First-principles data

PBE0-D3(BJ)//ωB97X-D3(BJ) run on gaseous MoHF2⁺, triplet, cation of: difluorohydridomolybdenum (remark: the singlet is spin-contaminated, so the true gap may differ much) finished: ΔE_elec(singlet − triplet) = 0.28 eV
GGA-PBEsol run on Al at the Σ5 (310)[001] symmetric tilt grain boundary in fcc Rh, one solute atom per 0.91 nm² (remark: only its sign in r2SCAN was checked against measurements) finished: free-surface minus interface segregation energy per solute atom (Rice-Wang, negative = embrittling), with the most stable site on either fracture surface = -0.33 eV
r2SCAN + Boltzmann transport with a constant relaxation time run on La3Ga in Pm-3m, r2SCAN structure (remark: this method missed its lab check on Hall coefficients for a constant mean free path; the lattice has imaginary phonons at 295 K in one or more functionals) finished: weak-field ordinary Hall coefficient at 295 K = -1.05 ×10⁻¹⁰ m³/C
r²SCAN run on β-silicon nitride, nitrogen 6h position finished: N self-force constant along the softest principal axis = 9.0 eV/Å², intermediate principal on-site spring constant k_mid of nitrogen = 35.3 eV/Å², maximum principal value of the onsite force-constant tensor Φii of the nitrogen atom = 41.6 eV/Å²
LAK on r2SCAN geometries run on InGaZnO₄ quenched into the amorphous state at 3 K ps⁻¹, Zn atom (bonded to 4 O; 3.52 Å from the defect) at an O vacancy holding two H (charge 0; as two H on metals; the missing O was bonded to 2 In and 1 Zn; nearest metals In at 2.0 Å, In at 2.1 Å, Zn at 2.2 Å, Ga at 2.9 Å and Zn at 3.3 Å) (remark: such values missed their lab check; a learned potential made the glass) finished: ⁶⁷Zn NMR quadrupolar coupling parameter C_Q = -23.2 MHz
B3LYP-D4/C-PCM run on aqueous cleavage of the Ge-O bond of Ge(OH)3-OSiH3 (a cluster model of SiGe's oxide) by NH2OH (by its O), microsolvated by 3 extra waters, 1 mol/L etchant, associative route (remark: this method missed its lab check) finished: free-energy increase ΔG at 25 °C between the two states identified by ωB97M-V as setting the barrier = 60.0 kJ mol⁻¹
GGA-PBEsol run on Si adatom on the Si-terminated (110) surface of C49 TiSi₂, most stable rearrangement of the surface atoms found with 1×1 periodicity (remark: the same calculation in r2SCAN missed its lab check on pure metals' adatoms; its lowest form is 2 × Si vacancy plus 3 × Si adatom; a lower path may exist; a lower form of the defect may exist; may not be converged with the cell's size; uses lower magnetic states in which it wasn't relaxed; another, rearranged cut of this plane is lower; this form of the face wouldn't be stable in equilibrium) finished: hopping barrier across [001] = 2.58 eV, hopping barrier across [001] measured from the deepest metastable state on the hop path = 2.19 eV, TS energy across [001] relative to the unreconstructed defect = 1.83 eV
r²SCAN run on the (20-21)[1-210] symmetric tilt grain boundary in hcp Ti (remark: r2SCAN puts another bulk phase lower) finished: largest interstitial void radius, measured to the nearest nucleus = 2.05 Å
r2SCAN ΔSCF on r2SCAN+rVV10 geometries run on low-cristobalite SiO₂ (101) facet terminated by single silanols at 4.9/nm², surface O atom (bonded to Si, and to Ru of the adsorbate; accepting an H bond from O; 0.4 Å below the adsorbate-free surface's top heavy atom) beside the adsorbed product of the step O-H* + RuCpEt(CO)2 → O-Ru(C5H5)(CO)2* + C2H6, at a coverage of 0.61/nm² (remark: its lab check passed, but had no case like this; the product may have lower forms) finished: O 1s XPS binding energy referred to the vacuum level of the surface before adsorption and calibrated to a single measured peak = 536.17 eV, XPS chemical shift of O 1s from the substrate component = -1.80 eV, initial-state contribution to the substrate-referenced oxygen 1s binding-energy shift = -0.79 eV, O 1s core-level shift from the substrate line (final-state part only) = -1.01 eV
RPBE on r2SCAN+rVV10 geometries run on single Mn atom on Se-deficient freestanding monolayer 1T-PtSe₂, with a closest pair of Se atoms removed from the top and bottom surfaces (remark: the same calculation in r2SCAN+rVV10 missed its lab check; a lower state that displaces an atom of the sheet isn't counted) finished: binding strength at the deepest site, measured from the isolated atom (positive if bound) = 3.36 eV, energy at the most stable site relative to an adatom on the pristine sheet = -1.94 eV
r²SCAN run on ruthenium metal in No. 194, (0001) cleavage through a layer of substitutional Sc on Ru sites, 3.95 Sc atoms/nm² (1 per 4 primitive in-plane cells), charge-neutral supercell, cleavage plane between atomic layers 2.13 Å apart, Sc in the crystal prior to cleavage finished: Bader charge on Sc = 1.48 e, shortest scandium-ruthenium distance = 2.704 Å, out-of-plane expansion at the sheet = 0.10 Å
r2SCAN+rVV10//rev-vdW-DF2 run on the reaction Ru(CO)5(g) + 6 Al(CH3)3(g) → RuAl6(s) + 5 CO(g) + 18 CH3(g) (remark: this method missed its lab check, putting depositions too far uphill) finished: electronic reaction energy ΔEr = 30.40 eV, ΔrG at 200 °C, pi = 1 bar for every gas = 18.56 eV, ΔrG at 300 °C, pi = 1 bar for every gas = 16.46 eV, ΔrG at 400 °C, pi = 1 bar for every gas = 14.39 eV